Simulation summary

Formula  Case  Method  Remark  Result
4H-SiC (P63mc) with a substitutional Al concentration of 1.3×10²¹/cm³ (2.78% of C lattice sites)  periodic array of neutral dopants, site beside 4 Si (quasi-cubic), at the undoped r2SCAN lattice, site symmetry 3m, no spin-orbit coupling  HSE06 on r2SCAN geometries  not checked against measurements; another form is close in energy, and other methods may prefer it  shift of the valence band edge on doping (aligned at the host's cores) -0.172 eV; spectral weight kept by the valence band edge 78 %; share of the valence band edge on Al 0.5 %; spin splitting of the valence band edge (minority minus majority) 0.018 eV; shift of the conduction band edge on doping (aligned at the host's cores) 0.076 eV; spectral weight kept by the conduction band edge 94 %
Sn-doped GaN (P63mc, 1.39% of Ga sites substituted, 6.1×10²⁰ cm⁻³)  periodic array of neutral dopants, at the undoped r2SCAN lattice, no spin-orbit coupling  TASK on r2SCAN geometries  not checked against measurements  shift of the valence band edge on doping (aligned at the host's cores) -0.026 eV; spectral weight kept by the valence band edge 99 %; share of the valence band edge on Sn 0.1 %; shift of the conduction band edge on doping (aligned at the host's cores) -0.125 eV; spectral weight kept by the conduction band edge 97 %; share of the conduction band edge on Sn 2.5 %
Sn-doped SiGe (F-43m, 8.7×10²⁰ cm⁻³, 3.7% of Ge sites substituted)  ordered alloy, periodic array of neutral dopants, at the undoped r2SCAN lattice, no spin-orbit coupling  TASK on r2SCAN geometries  not checked against measurements  shift of the valence band edge on doping (aligned at the host's cores) 0.042 eV; spectral weight kept by the valence band edge 98 %; share of the valence band edge on Sn 4.3 %; shift of the conduction band edge on doping (aligned at the host's cores) 0.003 eV; spectral weight kept by the conduction band edge 99 %; share of the conduction band edge on Sn 2.0 %
Si-doped InGaZnO$_{4}$ (R3m, 25% of In sites substituted, 3.1×10²¹ cm⁻³)  crystal with Ga and Zn in separate layers, periodic array of neutral dopants, at the undoped r2SCAN lattice, no spin-orbit coupling  TASK on r2SCAN geometries  not checked against measurements  shift of the valence band edge on doping (aligned at the host's cores) 0.081 eV; spectral weight kept by the valence band edge 93 %; share of the valence band edge on Si 0.0 %; shift of the conduction band edge on doping (aligned at the host's cores) -0.289 eV; spectral weight kept by the conduction band edge 94 %; share of the conduction band edge on Si 3.4 %
tetragonal SnO$_{2}$ (P42/mnm) doped with 5.7×10²⁰ cm⁻³ Ce (2.08% of the Sn sites)  periodic array of neutral dopants, at the undoped r2SCAN lattice, no spin-orbit coupling  TASK on r2SCAN geometries  not checked against measurements  shift of the valence band edge on doping (aligned at the host's cores) -0.006 eV; spectral weight kept by the valence band edge 99 %; share of the valence band edge on Ce 0.0 %; shift of the conduction band edge on doping (aligned at the host's cores) 0.122 eV; spectral weight kept by the conduction band edge 95 %; share of the conduction band edge on Ce 0.1 %
Ca-doped InGaZnO$_{4}$ (R3m, 25% of Zn sites substituted, 3.1×10²¹ cm⁻³)  crystal with Ga and Zn in separate layers, periodic array of neutral dopants, at the undoped r2SCAN lattice, no spin-orbit coupling  TASK on r2SCAN geometries  not checked against measurements  shift of the valence band edge on doping (aligned at the host's cores) -0.263 eV; spectral weight kept by the valence band edge 79 %; share of the valence band edge on Ca 1.8 %; shift of the conduction band edge on doping (aligned at the host's cores) 0.172 eV; spectral weight kept by the conduction band edge 93 %; share of the conduction band edge on Ca 0.6 %
Ge (Fd-3m) with P on 0.463% of the Ge sites (2.0×10²⁰ cm⁻³)  periodic array of neutral dopants, at the undoped r2SCAN lattice, no spin-orbit coupling, conduction band edge taken at L  TASK on r2SCAN geometries  not checked against measurements  shift of the valence band edge on doping (aligned at the host's cores) -0.023 eV; spectral weight kept by the valence band edge 99 %; share of the valence band edge on P 0.3 %; shift of the conduction band edge on doping (aligned at the host's cores) -0.042 eV; spectral weight kept by the conduction band edge 98 %; share of the conduction band edge on P 1.3 %
La-substituted ZnO (P63mc, Zn-site dopant fraction 2.78%, dopant concentration 1.2×10²¹ cm⁻³)  periodic array of neutral dopants, at the undoped r2SCAN lattice, no spin-orbit coupling  r²SCAN  not checked against measurements  shift of the valence band edge on doping (aligned at the host's cores) -0.006 eV; spectral weight kept by the valence band edge 90 %; share of the valence band edge on La 0.1 %; shift of the conduction band edge on doping (aligned at the host's cores) 0.051 eV; spectral weight kept by the conduction band edge 93 %; share of the conduction band edge on La 1.1 %